DFT results

polar Pca2₁ orthorhombic Hf0.5Zr0.5O2, (101) film at +3% biaxial strain, one quasi-random Hf16Zr16O64 cell, uniform polarization reversal through the tetragonal structure
functional: DFT-LDA
remark: not checked against measurements; the tetragonal structure is distorted
spontaneous polarization (half the charge switched along c): 47.5 μC/cm²